Task: estimate the HSE06 result for BaFeCl4 (I4122, no. 98).
Answer: calculated bandgap energy 3.65 eV

Task: estimate the HSE06 result for CaCr2(PO4)2 (P-1, no. 2).
Answer: calculated bandgap energy 3.91 eV

Q: What does HSE06 give for AlCrO2Cl2 (Pmm2, no. 25)?
A: The calculated bandgap energy is 3.96 eV.

Q: What does HSE06 give for Cs9AlO4 (I4/mcm, no. 140)?
A: The calculated bandgap energy is 0.00 eV.

Task: estimate the r2SCAN result for ScFeRh4Ga2 (P4/mmm, no. 123).
Answer: calculated bandgap energy 0.00 eV

Task: estimate the HSE06 result for Sn3Te2S (Immm).
Answer: calculated bandgap energy 0.00 eV

Q: What does r2SCAN give for Zn5Al (P4/mmm, no. 123)?
A: The calculated bandgap energy is 0.00 eV.

Q: What does r2SCAN give for ScFe6Zn6 (Immm, no. 71)?
A: The calculated bandgap energy is 0.00 eV.

Q: What does GW (G₀W₀@r2SCAN) give for Rb3ZnH5 (I4/mcm, no. 140)?
A: The calculated bandgap energy is 5.90 eV.

Q: What does r2SCAN give for LaRhCuSi2 (I-4m2, no. 119)?
A: The calculated bandgap energy is 0.00 eV.

Q: What does r2SCAN give for BaSrZr2O6 (P4/mmm, no. 123)?
A: The calculated bandgap energy is 3.81 eV.

Q: What does HSE06 give for CdMn2SnO6 (R3)?
A: The calculated bandgap energy is 1.61 eV.

Task: estimate the HSE06 result for C10H6Cu3N16O4 (P21/c, no. 14).
Answer: calculated bandgap energy 2.92 eV

Task: estimate the HSE06 result for LiVMoO6 (Cm).
Answer: calculated bandgap energy 4.19 eV

Experimentally, CoAs2 (P21/c) has a band gap of 0.35 eV (thermal gap, approximate).
Q: What does HSE06 give for cobalt diarsenide (Pbca, no. 61)?
A: The calculated bandgap energy is 0.95 eV.

Q: What does GW (G₀W₀@r2SCAN) give for ordered Mg0.6Hg0.4Se (I-4m2, no. 119)?
A: The calculated bandgap energy is 1.71 eV.

Q: What does r2SCAN give for Fr2AgF6 (I4/mmm, no. 139)?
A: The calculated bandgap energy is 0.57 eV.

Q: What does HSE06 give for Ag2Ir2O7 (Fd-3m, no. 227)?
A: The calculated bandgap energy is 0.00 eV.

Q: What does HSE06 give for CsBaAs (Pnma, no. 62)?
A: The calculated bandgap energy is 1.82 eV.

Q: What does HSE06 give for NaTlPuBr6 (P-31c, no. 163)?
A: The calculated bandgap energy is 1.29 eV.

Q: What does HSE06 give for LiCe2HO3 (Immm, no. 71)?
A: The calculated bandgap energy is 1.86 eV.

Task: estimate the r2SCAN result for La6Pb2C (Fm-3m, no. 225).
Answer: calculated bandgap energy 0.00 eV

Task: estimate the HSE06 result for ThI2Cl2 (C2/m, no. 12).
Answer: calculated bandgap energy 3.70 eV

Task: estimate the HSE06 result for FeZr6Br14 (Cmce, no. 64).
Answer: calculated bandgap energy 2.12 eV

Task: estimate the HSE06 result for BaZnO2 (R-3m).
Answer: calculated bandgap energy 3.88 eV

Task: estimate the r2SCAN result for Pd4Pt5Zn2 (C2/m).
Answer: calculated bandgap energy 0.00 eV

Task: estimate the r2SCAN result for NaSr2YF8 (I-4m2, no. 119).
Answer: calculated bandgap energy 7.56 eV

Q: What does HSE06 give for Y3UN4 (I4/mmm, no. 139)?
A: The calculated bandgap energy is 0.00 eV.

Q: What does HSE06 give for Na2Sr2MoO6 (C2/m)?
A: The calculated bandgap energy is 4.02 eV.

Measurements on SnO (P4/nmm) find a band gap of 0.7 eV (indirect, optical absorption).
Q: What does GW (G₀W₀@r2SCAN) give for SnO (Cmce)?
A: The calculated bandgap energy is 2.34 eV.

Task: estimate the r2SCAN result for Ca2Mg3Rh2 (C2/m, no. 12).
Answer: calculated bandgap energy 0.00 eV

Q: What does HSE06 give for CuAuF4 (P-1)?
A: The calculated bandgap energy is 2.66 eV.